DFT results

crystal & space group & case & method & remark & result \\
\hline
Ag2 Cd1 S1 Si1 Te3 & Cm, #8 & ordering with Cm symmetry, 67% of pairs unlike & HSE06 & - & unit-cell parameter a 8.565 Å; length of lattice vector b 8.754 Å; unit cell dimension c 7.475 Å; ρ 5.498 g/cc; nearest-neighbor distance averaged over all atoms 2.458 Å \\
Ga1 Pb3 Pd2 & Fmm2, #42 & - & r²SCAN & - & enthalpy of formation -0.21 eV/atom \\
Nb1 Ni2 Si2 & I4/mmm, #139 & - & TM & - & near-Fermi-level density of states (DOS, window half-width ≈ 0.2 eV) 0.575 states/eV per atom \\
Al2 In1 Ni4 Y1 & R-3m, #166 & - & PBEsol & without LO-TO splitting & highest optical phonon frequency at Γ 360 cm-1 \\
B2 Ca1 S4 & Cccm, #66 & - & HSE06 & - & calculated energy band gap 3.28 eV \\
Ti4NiAl5 & P4/mmm & - & PBEsol & - & near-Fermi-level density of states (DOS, window half-width ≈ 0.2 eV) 0.730 states/eV per atom; Voigt–Reuss–Hill shear modulus 74.64 GPa; E_VRH 187.3 GPa; single-crystal elastic constant C11 211.2 GPa; single-crystal elastic constant C12 70.78 GPa; single-crystal elastic constant C13 101.3 GPa \\
Cu1 F6 Ge1 & P-1, #2 & - & HSE06 & - & V/N 12.5 A^3/atom \\
C16H14IN3S2 & P1, #1 & 3 GPa & PBEsol+D3 & - & electron effective mass m* 2.77 m_0 \\